DFT results

| compound | symmetry | case | method | remark | formation energy [eV per atom] | observed |
|---|---|---|---|---|---|---|
| NbZrTi2Si4 | Pmmm | - | PET-MAD-S 1.6 (machine-learned potential) | - | -0.46 | - |
| In2NiAg | F-43m | - | GGA-PBEsol | - | 0.25 | - |
| TaNbN2 | Imm2 | - | rSCAN | doubtful: it includes the strain energy of another functional's geometry | -1.39 | - |
| nickel monoaluminide | R-3m | - | r²SCAN | doubtful: it includes the strain energy of another functional's geometry | -0.40 | NiAl (Pm-3m): formation enthalpy = -118 kJ/mol (ordered) |
| GaAlO3 | R3m | - | GGA-PBEsol | - | -1.93 | - |
| TiNiSi2 | P4/mmm | - | GGA-PBE | doubtful: it includes the strain energy of another functional's geometry | -0.49 | - |
| Nb4ZrSe9Te | P3m1 | - | PBE+D3(BJ) | - | -0.88 | - |
| rock salt vanadium(IV) carbide | Fm-3m | - | SevenNet-0 (machine-learned potential) | - | -0.48 | formation enthalpy = -100.9 kJ/mol (NaCl type) |
| Sc2AlN3 | C2/c | - | GGA-PBEsol | doubtful: it includes the strain energy of another functional's geometry | -1.98 | - |
| MoVC2 | Pmma | - | WC | doubtful: it includes the strain energy of another functional's geometry | -0.11 | - |
| Mg2NbO4 | Imma | - | GGA-PBE | - | -2.66 | - |
| Ga4N3P | P-6m2 | - | r2SCAN+D3(BJ) | - | 0.23 | - |
| MnPdPtCo | P4mm | - | GGA-PBE | - | -0.05 | - |
| VSiC2 | P3m1 | - | GGA-PBEsol | - | 0.03 | - |
| Ga8P5As2Sb | R3m | - | vdW-DF-C09 | - | -0.30 | - |
| Sn2Ge5C | R3m | - | GGA-PBEsol | - | 0.31 | - |
| cubic SrZrO3 | Pm-3m | - | GGA-PBEsol | - | -3.33 | SrZrO3 (Pnma): formation enthalpy = -1767.3 kJ/mol (298 K) |
| GeSiAs2Cl2 | C2 | - | PBE+D3 | - | -0.19 | - |
| titanium monoaluminide | Pmmm | Pmmm-ordered | PET-OMat-S (machine-learned potential) | - | -0.22 | TiAl (P4/mmm): formation enthalpy = -72.4 kJ/mol, or -0.37519 eV/atom (from fcc Al and alpha-Ti) |
| Y2ScAlO6 | Fm-3m | - | GGA-PBE | - | -3.13 | - |
| Au2BiCl | R3m | - | GGA-PBEsol | - | 0.12 | - |
| Ti3V3GeSi2 | P-62m | - | MACE-MPA-0 (machine-learned potential) | - | -0.57 | - |
| Pb3HfTi2O9 | Cmmm | - | r²SCAN | - | -2.59 | - |
| TiMnSi2 | Pmn2_1 | - | DFT-LDA | doubtful: it includes the strain energy of another functional's geometry | -0.58 | - |
| W6C5 | C2/m | - | GGA-PBE | - | 0.09 | - |
| Sn3Si5 | P3m1 | - | r2SCAN+rVV10 | doubtful: it includes the strain energy of another functional's geometry | 0.17 | - |
| MoRh9 | P-6m2 | - | rev-vdW-DF2 | doubtful: it includes the strain energy of another functional's geometry | -0.01 | - |
| Pd2CoNiGe2 | P-6m2 | - | PET-OMat-S (machine-learned potential) | - | -0.29 | - |
| delta-Pd2Al3 | P-3m1 | - | GGA-PBEsol | - | -0.79 | - |
| sulvanite copper niobium selenide | - | - | GGA-PBE | - | -0.53 | - |
| Ta3WC4 | R-3m | - | r²SCAN | doubtful: it includes the strain energy of another functional's geometry | -0.47 | - |
| GaAl3As4 | Amm2 | - | GGA-PBEsol | - | -0.40 | - |